PBEsol ΔSCF on r2SCAN+rVV10 geometries gives a C atom (in C3H9O2Si; bonded to 3 H and Si) of the adsorbed product of the step O-H* + SiMe(OMe)3 → O-SiMe(OMe)2* + MeOH on α-cristobalite SiO₂(101) slab with single (Q3) silanols at a coverage of 4.9 nm⁻² (at a coverage of 0.61/nm²) (remark: its lab check passed, but had no case like this; the product may have lower forms) a C 1s BE (vs. E_vac of the adsorbate-free surface, one-point calibration to experiment) of 290.58 eV. PBEsol ΔSCF on r2SCAN+rVV10 geometries predicts that a C atom (bonded to 3 H and C; C-C 1.50 Å) of intact adsorbed acetylacetone (enol) on amine-functionalized monoclinic HfO₂(001) bearing 3.8 bridging NH₂ and 3.8 bridging OH groups per square nanometer (at a coverage of 0.95/nm²) (remark: its lab check passed, but had no case like this; the surface is metastable, as it has a lower form; at best metastable, as a reacted form is lower) has a C 1s BE (vs. E_vac of the adsorbate-free surface, one-point calibration to experiment) of 290.17 eV.